First-principles data

[transition-state theory on rev-vdW-DF2//r2SCAN+rVV10] low-cristobalite SiO2(101) carrying 4.9 single silanol (≡Si–OH) sites per nm², etch step (*O)3Si(CH3) + H2O(g) → (*O)3Si(OH) + CH4(g) (H2O replacing CH3), computational cell spanning 1.63 nm² in the surface plane (remark: r2SCAN+rVV10 missed its lab check on barriers): log10 of the reaction rate per free site in s⁻¹ from the gas phase at 1 Torr and 25 °C = -23.9, log10 of the reaction rate per free site in s⁻¹ from the gas phase at 1 Torr and 250 °C = -12.9, log10 of the reaction rate per free site in s⁻¹ from the gas phase at 1 Torr and 600 °C = -7.0, log₁₀ of the surface reaction rate constant k (s⁻¹) from the adsorbed state at 25 °C = -23.4, log₁₀ of the surface reaction rate constant k (s⁻¹) from the adsorbed state at 250 °C = -8.2, log₁₀ of the surface reaction rate constant k (s⁻¹) from the adsorbed state at 600 °C = -0.1
[transition-state theory on HSE06-D3(BJ)//r2SCAN+rVV10 with a ωB97M-V cluster correction] Si(110) with a monolayer of H (one on each outermost Si atom), etch step H2O2(g) → H2O (near the surface, with no covalent bond to it) + O (on the site's own Si and its neighbour Si), with the surface's Si-Si (the named bond) parted (the first reaction of H2O2 near the Si-Si chain bond of (*Si)(*SiH)SiF2; once the site has reacted with 1 HF), computational cell spanning 1.25 nm² in the surface plane (remark: r2SCAN+rVV10 missed its lab check on barriers; another bond may react more easily): log10 of the reaction rate per free site in s⁻¹ from the gas phase at 1 Torr and 25 °C = -7.5, log10 of the reaction rate per free site in s⁻¹ from the gas phase at 1 Torr and 250 °C = -3.6, log10 of the reaction rate per free site in s⁻¹ from the gas phase at 1 Torr and 600 °C = -1.3, log₁₀ of the surface reaction rate constant k (s⁻¹) from the adsorbed state at 25 °C = -1.8, log₁₀ of the surface reaction rate constant k (s⁻¹) from the adsorbed state at 250 °C = 3.9, log₁₀ of the surface reaction rate constant k (s⁻¹) from the adsorbed state at 600 °C = 6.9